First-principles data

crystal, system, functional, remark, solute contribution to the specific grain boundary resistance [fΩ m²], specific resistance [fΩ m²], mean electron reflectance [%], area-normalized Landauer conductance [×10¹⁵ S/m²]
Sn at the (310)[001] Σ5 STGB of bcc Mo, "substituted for Mo, areal solute concentration 6.37 atoms/nm²", PBEsol + Landauer transport, the same calculation in r2SCAN missed its lab check on pure metals' clean boundaries; the solute changed the boundary's structure; may not be converged, 0.425, 1.06, 57.3, 0.5394
Co at the Σ5 (210)[001] symmetric tilt grain boundary in fcc Cu, "substituting for Cu, 3.5 solute atoms per nm²", LDA + Landauer transport, the same calculation in r2SCAN missed its lab check on pure metals' clean boundaries; the solute hardly binds there; the solute's site lies off the boundary plane; the functionals differ widely on the added resistance; what a magnetic solute adds depends strongly on the functional, 0.245, 0.383, 30.7, 0.8036
Ti-decorated Σ9 (221)[1-10] symmetric tilt grain boundary in fcc Rh, "substituted for Rh, areal solute concentration 1.15 atoms/nm²", LAK + Landauer transport, the same calculation in r2SCAN missed its lab check on pure metals' clean boundaries; may not be converged, 0.052, 0.449, 50.5, 1.125
Si at the Σ11 (113)[1-10] symmetric tilt grain boundary in fcc Ir, "substituting for Ir, 2.72 solute atoms per nm²", PBEsol with spin–orbit coupling + Landauer transport, the same calculation in r2SCAN missed its lab check on pure metals' clean boundaries; may not be converged, 0.181, 0.509, 49.7, 0.9757